Computed values

* Ba<sub>3</sub>GaN<sub>3</sub> in P6<sub>3</sub>/m, no. 176: DD-r²SCANH with spin-orbit coupling excess of the least direct gap over the band gap by DD-r2SCANH 0.11 eV
* La<sub>3</sub>Si<sub>2</sub>O<sub>7</sub>Cl<sub>3</sub> in P2<sub>1</sub>, no. 4: DD-r²SCANH with spin-orbit coupling excess of the least direct gap over the band gap by DD-r2SCANH 0.19 eV
* Ca4Bi2O in I4/mmm: DD-r²SCANH with spin-orbit coupling excess of the least direct gap over the band gap by DD-r2SCANH 0.32 eV
* Ti<sub>3</sub>Sn<sub>7</sub>O<sub>20</sub> in Cmmm, no. 65: DD-r²SCANH with spin-orbit coupling excess of the least direct gap over the band gap by DD-r2SCANH 0.00 eV
* cubic Ag<sub>3</sub>PO<sub>4</sub>: DD-r²SCANH with spin-orbit coupling excess of the least direct gap over the band gap by DD-r2SCANH 0.13 eV
* CaBe<sub>2</sub>P<sub>2</sub> in P-3m1, no. 164: DD-r²SCANH excess of the least direct gap over the band gap by DD-r2SCANH 0.78 eV
* InGaN<sub>2</sub> in Pna2<sub>1</sub>, no. 33: DD-r²SCANH with spin-orbit coupling excess of the least direct gap over the band gap by DD-r2SCANH 0.00 eV
* InSn<sub>2</sub>Br<sub>5</sub> in I4/mcm, no. 140: DD-r²SCANH with spin-orbit coupling excess of the least direct gap over the band gap by DD-r2SCANH 0.14 eV
* Bi<sub>2</sub>Ga<sub>4</sub>O<sub>9</sub> in P2<sub>1</sub>2<sub>1</sub>2, no. 18: DD-r²SCANH with spin-orbit coupling excess of the least direct gap over the band gap by DD-r2SCANH 0.07 eV
* Sr<sub>4</sub>SnO<sub>6</sub> in R-3c, no. 167: DD-r²SCANH with spin-orbit coupling excess of the least direct gap over the band gap by DD-r2SCANH 0.04 eV
* SrSn<sub>3</sub>Se<sub>4</sub> in Pm, no. 6: DD-r²SCANH with spin-orbit coupling excess of the least direct gap over the band gap by DD-r2SCANH 0.04 eV
* In<sub>2</sub>Se<sub>3</sub> in P-3m1, no. 164: DD-r²SCANH with spin-orbit coupling excess of the least direct gap over the band gap by DD-r2SCANH 0.54 eV
* GaO in Imm2, no. 44: DD-r²SCANH with spin-orbit coupling excess of the least direct gap over the band gap by DD-r2SCANH 0.00 eV
* Cd<sub>2</sub>ZnO<sub>3</sub> in Imm2, no. 44: DD-r²SCANH with spin-orbit coupling excess of the least direct gap over the band gap by DD-r2SCANH 0.00 eV
* AuI in P4<sub>2</sub>/ncm, no. 138: DD-r²SCANH with spin-orbit coupling excess of the least direct gap over the band gap by DD-r2SCANH 0.48 eV
* TlAs<sub>3</sub>O<sub>8</sub> in P-3, no. 147: DD-r²SCANH with spin-orbit coupling excess of the least direct gap over the band gap by DD-r2SCANH 1.07 eV
* TlPaO<sub>3</sub> in Pm-3m, no. 221: DD-r²SCANH with spin-orbit coupling excess of the least direct gap over the band gap by DD-r2SCANH 0.18 eV
* Ag<sub>2</sub>CdSiS<sub>4</sub> in Pmn2<sub>1</sub>, no. 31: DD-r²SCANH with spin-orbit coupling excess of the least direct gap over the band gap by DD-r2SCANH 0.00 eV
* La<sub>3</sub>B<sub>2</sub>N<sub>5</sub> in P2<sub>1</sub>/c, no. 14: DD-r²SCANH with spin-orbit coupling excess of the least direct gap over the band gap by DD-r2SCANH 0.08 eV
* SrGa<sub>4</sub>O<sub>7</sub> in C2/c, no. 15: DD-r²SCANH with spin-orbit coupling excess of the least direct gap over the band gap by DD-r2SCANH 0.00 eV
* SrHf<sub>7</sub>O<sub>15</sub> in P-1, no. 2: DD-r²SCANH with spin-orbit coupling excess of the least direct gap over the band gap by DD-r2SCANH 0.00 eV
* Zr<sub>6</sub>O<sub>11</sub> in Pmm2, no. 25: DD-r²SCANH with spin-orbit coupling excess of the least direct gap over the band gap by DD-r2SCANH 0.47 eV
* BaSr<sub>4</sub>O<sub>5</sub> in R-3m, no. 166: DD-r²SCANH with spin-orbit coupling excess of the least direct gap over the band gap by DD-r2SCANH 0.00 eV
* SrCa2Sc6O12 in P-3: DD-r²SCANH with spin-orbit coupling excess of the least direct gap over the band gap by DD-r2SCANH 0.00 eV